Calculated properties

At the DFT (r2SCAN) level, Pd5HgAs [P4/mmm] shows a formation energy of -0.3 eV per atom.